Computed values

β-germanium(IV) selenide / HSE06+D3 / calculated minimum direct band gap 2.44 eV / calculated E_gap with SO coupling 2.35 eV / density ρ 4.61 g/cc / decomposition energy (negative if stable) 17 meV/atom [experiment: band gap 2.5 eV (crystalline), density 4.39 g/cm³ (layered, α-GeS2 type)]